1. substitutional K on the Ta site in amorphous Ta75Si25, averaged over sites: r2SCAN (remark: a learned potential made the glass) net Bader charge of K 0.43 e, Bader volume of K 13.3 Å³, magnetic moment of K 0 μB, minimum interatomic distance to K 2.61 Å
2. K interstitial in a-Ti35Al15N50, geometry-optimized from the largest cavities, site average: r2SCAN (remark: a learned potential made the glass) Bader charge of K at its equilibrium site 0.68 e, atomic volume of K at its relaxed site from Bader analysis 14.2 Å³, K magmom, relaxed site 0 μB, d_min(K–X) at rest, X = any neighbouring atom 2.43 Å